DFT results

Calculations on Y2HgZrO6 (No. 14) with PBEsol (remark: doubtful: it includes the strain energy of another functional's geometry) yield a heat of formation of -2.88 eV/atom.
Calculations on WAsBr (No. 187) with PBE+D3(BJ) yield a lattice parameter a of 3.123 Å, a lattice constant c of 13.62 Å, a crystal density of 9.778 g/cm3, an average nearest-neighbor distance of 2.629 Å, a shortest bond length from As to its first coordination sphere of 2.602 Å and a maximum first-shell bond length around arsenic of 2.602 Å.
With r2SCAN, we obtain for Cr4GaTlC2 (No. 187) (remark: doubtful: it includes the strain energy of another functional's geometry) a heat of formation of 0.19 eV/atom.
With r²SCAN+rVV10, we obtain for Ge2C3 (No. 160) a lattice parameter a of 2.873 Å, a lattice constant c of 46.78 Å, a crystal density of 5.402 g/cm3, an average nearest-neighbor distance of 1.773 Å, a shortest bond length from Ge to its first coordination sphere of 1.859 Å and a maximum first-shell bond length around germanium of 2.502 Å.
Calculations on ZrGeO4 (Pmn21) (+3% biaxial strain in the (100) plane, other dimensions held) with LDA yield a harmonic average of the effective mass of holes over crystal directions of 1.959 m_e.
Calculations on HgS (F-43m) (on the lattice of HgSe) with PBEsol yield an average nearest-neighbor distance of 2.661 Å and a mean bond length between the S site and its 4 nearest neighbours of 2.661 Å.
With r²SCAN+D3(BJ), we obtain for HfSnS4 (No. 164) (-1.6% axial strain in the [11-20] direction) a cell volume per atom of 22.4 Å^3/atom.
Calculations on Mg2AsTe2 (P63/mmc) (at 1.5 GPa) with PBEsol yield a cell volume per atom of 23.8 Å^3/atom.
Calculations on Ta3VO10 (No. 6) ((100) biaxial strain, ε = +0.75%) with PET-MAD-S 1.6 (machine-learned potential) yield a strain energy E_s of 1.855 meV per atom and an average of the two in-plane principal stresses (tension taken as positive) of 2.950 GPa.
Calculations on InGa2As3 (No. 186) with LDA yield a heat of formation of -0.25 eV/atom.
Calculations on Sn4S4Se3Te (No. 156) with PBE+D3(BJ) yield a heat of formation of -0.39 eV/atom.
With PET-MAD-S 1.6 (machine-learned potential), we obtain for InScN2 (No. 156) a G_H of 46.72 GPa, a modulus of elasticity (Hill average) of 125.3 GPa, a C11 of 220.7 GPa, a C12 of 116.0 GPa, a C13 of 106.3 GPa and a C33 of 135.5 GPa.